At the r2SCAN with HSE06 band edges level, a Ni_i center in BaNiO2 (#63) shows a (+/0) thermodynamic transition level above the valence band edge of 1.51 eV, a (+/0) thermodynamic transition level below the conduction band edge of 1.17 eV, a (0/3-) thermodynamic transition level above the valence band edge of 1.74 eV and a (0/3-) thermodynamic transition level below the conduction band edge of 0.95 eV. At the r2SCAN with HSE06 band edges level, a v_N center in Sr2PO3N (#62) (optimal growth conditions for forming the defect) shows a formation energy (E_F = E_g/2) of 1.10 eV. According to r2SCAN, Co3Ge2 (01-12) (#166) (terminated by Co over Ge) has a sphere-integrated magnetisation of the outermost cobalt atoms of 1.38 Bohr magnetons. At the r2SCAN with HSE06 band edges level, a N_Zn center in Sr2ZnN2 (#139) (remark: further charges may be stable) shows a (3+/+) thermodynamic transition level above the valence band edge of 0.49 eV and a (3+/+) thermodynamic transition level below the conduction band edge of 1.18 eV.